Calculated properties

1. isolated Pb⁰–Bi⁰ atom pair, lowest electronic state found, head-on collision, vs. center-of-mass energy: scalar-relativistic Hartree-Fock (remark: not checked against measurements; lacks spin-orbit coupling, which matters here) closest-approach distance at 1 eV 2.420 Å, closest-approach distance at 3 eV 2.204 Å, closest-approach distance at 10 eV 1.925 Å, closest-approach distance at 30 eV 1.654 Å, closest-approach distance at 100 eV 1.357 Å
2. isolated Mo⁰–Pd⁰ atom pair, lowest electronic state found, head-on collision, vs. center-of-mass energy: scalar-relativistic MP2 (remark: not checked against measurements; less sure, as one determinant describes the pair poorly) closest-approach distance at 1 eV 1.874 Å, closest-approach distance at 3 eV 1.782 Å
3. isolated Na⁰–Rb⁰ atom pair, lowest electronic state found, head-on collision, vs. center-of-mass energy: scalar-relativistic Hartree-Fock (remark: not checked against measurements) closest-approach distance at 1 eV 2.602 Å, closest-approach distance at 3 eV 2.076 Å, closest-approach distance at 10 eV 1.642 Å, closest-approach distance at 30 eV 1.305 Å, closest-approach distance at 100 eV 0.947 Å, closest-approach distance at 300 eV 0.700 Å
4. isolated C⁰–O⁰ atom pair, lowest electronic state found, head-on collision, vs. center-of-mass energy: scalar-relativistic Hartree-Fock (remark: not checked against measurements) closest-approach distance at 1000 eV 0.2166 Å, closest-approach distance at 3000 eV 0.1175 Å
5. an isolated pair of neutral H and Cd atoms, lowest electronic state found, head-on collision, by centre-of-mass energy: scalar-relativistic ωB97M-V (remark: not checked against measurements) closest-approach distance at 1000 eV 0.197 Å, closest-approach distance at 3000 eV 0.1056 Å
6. an isolated pair of neutral P and Sr atoms, lowest electronic state found, head-on collision, by centre-of-mass energy: scalar-relativistic r2SCAN (remark: not checked against measurements) closest-approach distance at 1 eV 1.967 Å, closest-approach distance at 3 eV 1.837 Å, closest-approach distance at 10 eV 1.600 Å, closest-approach distance at 30 eV 1.332 Å, closest-approach distance at 100 eV 1.043 Å, closest-approach distance at 300 eV 0.766 Å
7. isolated Cr⁰–Tc⁰ atom pair, lowest electronic state found, head-on collision, vs. center-of-mass energy: scalar-relativistic MP2 (remark: not checked against measurements) closest-approach distance at 100 eV 0.986 Å, closest-approach distance at 300 eV 0.793 Å, closest-approach distance at 1000 eV 0.593 Å, closest-approach distance at 3000 eV 0.4105 Å
8. isolated H⁰–Br⁰ atom pair, lowest electronic state found, head-on collision, vs. center-of-mass energy: scalar-relativistic CCSD(T) (remark: not checked against measurements) closest-approach distance at 1000 eV 0.1701 Å, closest-approach distance at 3000 eV 0.0887 Å
9. an isolated pair of neutral Rh and Os atoms, lowest electronic state found, head-on collision, by centre-of-mass energy: scalar-relativistic r2SCAN (remark: not checked against measurements; lacks spin-orbit coupling, which matters here) closest-approach distance at 1 eV 1.760 Å, closest-approach distance at 3 eV 1.694 Å, closest-approach distance at 10 eV 1.558 Å, closest-approach distance at 30 eV 1.389 Å, closest-approach distance at 100 eV 1.169 Å
10. an isolated pair of neutral C and N atoms, lowest electronic state found, head-on collision, by centre-of-mass energy: scalar-relativistic r2SCAN (remark: not checked against measurements) closest-approach distance at 1 eV 0.879 Å, closest-approach distance at 3 eV 0.857 Å, closest-approach distance at 10 eV 0.800 Å, closest-approach distance at 30 eV 0.701 Å, closest-approach distance at 100 eV 0.542 Å, closest-approach distance at 300 eV 0.3576 Å
11. isolated Fe⁰–Hg⁰ atom pair, lowest electronic state found, head-on collision, vs. center-of-mass energy: scalar-relativistic LDA (remark: not checked against measurements) closest-approach distance at 1000 eV 0.654 Å, closest-approach distance at 3000 eV 0.4762 Å
12. isolated O⁰–V⁰ atom pair, lowest electronic state found, head-on collision, vs. center-of-mass energy: scalar-relativistic Hartree-Fock (remark: not checked against measurements) closest-approach distance at 1 eV 1.316 Å, closest-approach distance at 3 eV 1.252 Å, closest-approach distance at 10 eV 1.118 Å, closest-approach distance at 30 eV 0.940 Å, closest-approach distance at 100 eV 0.732 Å, closest-approach distance at 300 eV 0.557 Å
13. isolated Ni⁰–W⁰ atom pair, lowest electronic state found, head-on collision, vs. center-of-mass energy: scalar-relativistic r2SCAN (remark: not checked against measurements) closest-approach distance at 300 eV 0.850 Å, closest-approach distance at 1000 eV 0.645 Å, closest-approach distance at 3000 eV 0.4712 Å
14. an isolated pair of neutral Al and As atoms, lowest electronic state found, head-on collision, by centre-of-mass energy: scalar-relativistic ωB97M-V (remark: not checked against measurements) closest-approach distance at 1 eV 1.767 Å, closest-approach distance at 3 eV 1.658 Å, closest-approach distance at 10 eV 1.457 Å, closest-approach distance at 30 eV 1.205 Å, closest-approach distance at 100 eV 0.914 Å, closest-approach distance at 300 eV 0.693 Å
15. isolated Ni⁰–Ta⁰ atom pair, lowest electronic state found, head-on collision, vs. center-of-mass energy: scalar-relativistic LDA (remark: not checked against measurements; lacks spin-orbit coupling, which matters here) closest-approach distance at 1 eV 1.581 Å, closest-approach distance at 3 eV 1.531 Å, closest-approach distance at 10 eV 1.418 Å, closest-approach distance at 30 eV 1.259 Å, closest-approach distance at 100 eV 1.047 Å
16. isolated Sr⁰–Pb⁰ atom pair, lowest electronic state found, head-on collision, vs. center-of-mass energy: scalar-relativistic CCSD(T) (remark: not checked against measurements) closest-approach distance at 300 eV 0.989 Å, closest-approach distance at 1000 eV 0.734 Å, closest-approach distance at 3000 eV 0.532 Å